(C4H4N2)(C2I2F4) [P-1]
functional: r²SCAN+rVV10
C 2p orbital occupancy per atom: 2.4
centre of gravity of the occupied C 2p states with respect to the top of the valence band: -5.68 eV
H 1s orbital occupancy per atom: 0.7
centre of gravity of the occupied H 1s states with respect to the top of the valence band: -5.95 eV
N 2p orbital occupancy per atom: 3.6
centre of gravity of the occupied N 2p states with respect to the top of the valence band: -3.91 eV

K2TlAcO4 (potassium thallium actinium oxide) [P2/m]
functional: r2SCAN
Ac 6d orbital occupancy per atom: 1.1
centre of gravity of the occupied Ac 6d states with respect to the top of the valence band: -2.09 eV
Ac 5f orbital occupancy per atom: 0.5
centre of gravity of the occupied Ac 5f states with respect to the top of the valence band: -1.56 eV
O 2p orbital occupancy per atom: 4.9
centre of gravity of the occupied O 2p states with respect to the top of the valence band: -1.25 eV

FeNiAl2 intermetallic [P4/mmm]
functional: r2SCAN
Fe 3d orbital occupancy per atom: 7.1
EF-referenced center of mass of the occupied Fe 3d partial DOS: -1.69 eV
Ni 3d orbital occupancy per atom: 9.0
EF-referenced center of mass of the occupied Ni 3d partial DOS: -2.14 eV
Al 3p orbital occupancy per atom: 2.4
EF-referenced center of mass of the occupied Al 3p partial DOS: -4.08 eV

C14H16CdCl4N2 [P2_1/c]
functional: r²SCAN+rVV10
N 2p orbital occupancy per atom: 3.9
centre of gravity of the occupied N 2p states with respect to the top of the valence band: -8.04 eV
H 1s orbital occupancy per atom: 0.6
centre of gravity of the occupied H 1s states with respect to the top of the valence band: -6.41 eV
Cd 4d orbital occupancy per atom: 10
centre of gravity of the occupied Cd 4d states with respect to the top of the valence band: -6.98 eV

Pd2RhO6 (palladium rhodium oxide) [P4_2/mnm]
functional: r2SCAN
Pd 4d orbital occupancy per atom: 7.8
EF-referenced center of mass of the occupied Pd 4d partial DOS: -4.43 eV
Rh 4d orbital occupancy per atom: 6.8
EF-referenced center of mass of the occupied Rh 4d partial DOS: -3.91 eV
O 2p orbital occupancy per atom: 4.8
EF-referenced center of mass of the occupied O 2p partial DOS: -4.15 eV

6R-TaS2 [R3m]
functional: r²SCAN+rVV10
Ta 5d orbital occupancy per atom: 3.8
S 3p orbital occupancy per atom: 4.4
EF-referenced center of mass of the occupied S 3p partial DOS: -3.74 eV

Bi2RhS4 (bismuth rhodium sulfide) [C2/m]
functional: r2SCAN
Bi 6s orbital occupancy per atom: 1.9
EF-referenced center of mass of the occupied Bi 6s partial DOS: -11.34 eV
Bi 6p orbital occupancy per atom: 2.3
Rh 4d orbital occupancy per atom: 8.0
EF-referenced center of mass of the occupied Rh 4d partial DOS: -2.81 eV
S 3p orbital occupancy per atom: 4.6

VMn2NiP2 (vanadium manganese nickel phosphide) [Pmc2_1]
functional: r2SCAN
P 3p orbital occupancy per atom: 3.9
EF-referenced center of mass of the occupied P 3p partial DOS: -5.33 eV

Ba6AuIn [R-3]
functional: r2SCAN
Ba 5p orbital occupancy per atom: 6.0
centre of gravity of the occupied Ba 5p states with respect to the top of the valence band: -14.74 eV
Au 5d orbital occupancy per atom: 9.8
centre of gravity of the occupied Au 5d states with respect to the top of the valence band: -4.85 eV
In 5s orbital occupancy per atom: 1.8
centre of gravity of the occupied In 5s states with respect to the top of the valence band: -5.07 eV

Fe5Ir3 [Cmmm]
functional: r2SCAN
Fe 3d orbital occupancy per atom: 6.5
EF-referenced center of mass of the occupied Fe 3d partial DOS: -3.45 eV
Ir 5d orbital occupancy per atom: 8.1
EF-referenced center of mass of the occupied Ir 5d partial DOS: -3.49 eV

PbBi3O7 (lead bismuth oxide) [C222_1]
functional: r2SCAN
Bi 6p orbital occupancy per atom: 1.3
centre of gravity of the occupied Bi 6p states with respect to the top of the valence band: -4.02 eV
O 2p orbital occupancy per atom: 4.9
centre of gravity of the occupied O 2p states with respect to the top of the valence band: -2.81 eV

Y2B6O10(OH)4·H2O [C2/c]
functional: r²SCAN+rVV10
Y 4d orbital occupancy per atom: 1.1
centre of gravity of the occupied Y 4d states with respect to the top of the valence band: -2.57 eV
H 1s orbital occupancy per atom: 0.4
centre of gravity of the occupied H 1s states with respect to the top of the valence band: -6.24 eV
B 2p orbital occupancy per atom: 1.1
centre of gravity of the occupied B 2p states with respect to the top of the valence band: -5.05 eV

MnNi5Rh4 intermetallic [C2/m]
functional: r2SCAN
Mn 3d orbital occupancy per atom: 5.6
EF-referenced center of mass of the occupied Mn 3d partial DOS: -2.54 eV
Ni 3d orbital occupancy per atom: 8.7
EF-referenced center of mass of the occupied Ni 3d partial DOS: -2.16 eV
Rh 4d orbital occupancy per atom: 8.3
EF-referenced center of mass of the occupied Rh 4d partial DOS: -2.87 eV

Ba2MgAsP [Cmc2_1]
functional: r²SCAN+rVV10
Ba 5p orbital occupancy per atom: 6.0
centre of gravity of the occupied Ba 5p states with respect to the top of the valence band: -12.93 eV
As 4s orbital occupancy per atom: 1.8
centre of gravity of the occupied As 4s states with respect to the top of the valence band: -9.25 eV
As 4p orbital occupancy per atom: 5.0
centre of gravity of the occupied As 4p states with respect to the top of the valence band: -1.22 eV

Ce2ONSe [P3m1]
functional: r2SCAN
Ce 5d orbital occupancy per atom: 1.5
EF-referenced center of mass of the occupied Ce 5d partial DOS: -3.71 eV
Ce 4f orbital occupancy per atom: 1.0
EF-referenced center of mass of the occupied Ce 4f partial DOS: -1.28 eV
O 2p orbital occupancy per atom: 4.6
EF-referenced center of mass of the occupied O 2p partial DOS: -4.63 eV

Ca2Au4InGa3 [P-4m2]
functional: r2SCAN
Ga 4s orbital occupancy per atom: 1.4
EF-referenced center of mass of the occupied Ga 4s partial DOS: -6.51 eV
Ga 4p orbital occupancy per atom: 2.6
EF-referenced center of mass of the occupied Ga 4p partial DOS: -3.15 eV

Sr2MgSnS5 (strontium magnesium tin sulfide) [Cmc2_1]
functional: r2SCAN
Sn 5s orbital occupancy per atom: 1.2
centre of gravity of the occupied Sn 5s states with respect to the top of the valence band: -8.66 eV
Sn 5p orbital occupancy per atom: 2.0
S 3p orbital occupancy per atom: 5.1
centre of gravity of the occupied S 3p states with respect to the top of the valence band: -1.81 eV

ScTaCr4 [F-43m]
functional: r2SCAN
Sc 3d orbital occupancy per atom: 1.9
EF-referenced center of mass of the occupied Sc 3d partial DOS: -1.57 eV
Ta 5d orbital occupancy per atom: 4.0
EF-referenced center of mass of the occupied Ta 5d partial DOS: -1.75 eV
Cr 3d orbital occupancy per atom: 5.2
EF-referenced center of mass of the occupied Cr 3d partial DOS: -1.67 eV

FeTiWO6 (iron titanium tungsten oxide) [P4_2nm]
functional: r²SCAN+U
Fe 3d orbital occupancy per atom: 6.1
centre of gravity of the occupied Fe 3d states with respect to the top of the valence band: -3.40 eV
Ti 3d orbital occupancy per atom: 1.8
centre of gravity of the occupied Ti 3d states with respect to the top of the valence band: -4.75 eV
W 5d orbital occupancy per atom: 2.9
centre of gravity of the occupied W 5d states with respect to the top of the valence band: -5.86 eV

In3Ga3Sn [P63/m]
functional: r2SCAN
Ga 4p orbital occupancy per atom: 1.7
EF-referenced center of mass of the occupied Ga 4p partial DOS: -3.98 eV
Sn 5s orbital occupancy per atom: 1.5
EF-referenced center of mass of the occupied Sn 5s partial DOS: -6.45 eV
Sn 5p orbital occupancy per atom: 2.3
EF-referenced center of mass of the occupied Sn 5p partial DOS: -3.25 eV

Rb2IClF6 [P1]
functional: r2SCAN
F 2p orbital occupancy per atom: 5.5
centre of gravity of the occupied F 2p states with respect to the top of the valence band: -3.71 eV

Nb2Ga [I4/mcm]
functional: r2SCAN
Nb 4d orbital occupancy per atom: 4.2
EF-referenced center of mass of the occupied Nb 4d partial DOS: -1.96 eV
Ga 4s orbital occupancy per atom: 1.0
EF-referenced center of mass of the occupied Ga 4s partial DOS: -7.23 eV
Ga 4p orbital occupancy per atom: 2.3
EF-referenced center of mass of the occupied Ga 4p partial DOS: -2.96 eV

C6H2N3O7Tl [P2_1/c]
functional: r²SCAN+rVV10
Tl 6s orbital occupancy per atom: 1.9
centre of gravity of the occupied Tl 6s states with respect to the top of the valence band: -2.30 eV
Tl 6p orbital occupancy per atom: 0.5
centre of gravity of the occupied Tl 6p states with respect to the top of the valence band: -4.97 eV
C 2p orbital occupancy per atom: 2.5
centre of gravity of the occupied C 2p states with respect to the top of the valence band: -5.14 eV

VPd6Sb (vanadium palladium antimonide) [P4/mmm]
functional: r2SCAN
V 3d orbital occupancy per atom: 3.6
EF-referenced center of mass of the occupied V 3d partial DOS: -1.90 eV
Pd 4d orbital occupancy per atom: 9.3
EF-referenced center of mass of the occupied Pd 4d partial DOS: -3.08 eV
Sb 5s orbital occupancy per atom: 1.6
EF-referenced center of mass of the occupied Sb 5s partial DOS: -9.98 eV